DFT results

[HSE06] NiSiSe in Pca2_1, (100) face, film thickness 8.5 Å (remark: doubtful: it includes the strain energy of another functional's geometry): surface energy = 0.77 J/m²
[PBEsol] Au3Cu in Pmmm, (110) surface, 8.1 Å film: surface energy = 1.30 J/m²
[SevenNet-0 (machine-learned potential)] AgCu4Al3 in P3m1, (11-20) surface, 5.5 Å film: surface energy = 0.96 J/m²
[WC] aluminum vanadate (AlVO4) in Cmcm, (110) face, film thickness 4.5 Å (remark: doubtful: it includes the strain energy of another functional's geometry): surface energy = 0.71 J/m²
[PBEsol] Ag8P in I4/mmm, (110) surface, 12.1 Å film: surface energy = 1.18 J/m²
[PET-MAD-S 1.6 (machine-learned potential)] CaBe2Ge2-type SrPd2Sb2, (100) face, film thickness 6.9 Å: surface energy = 0.75 J/m²
[HSE06] NaBGeO4 in I-4, (100) face, film thickness 12.1 Å: surface energy = 1.46 J/m²
[vdW-DF3-opt2] CuPtSb in Cmce, (001) face, film thickness 12.9 Å (remark: doubtful: it includes the strain energy of another functional's geometry): surface energy = 1.47 J/m²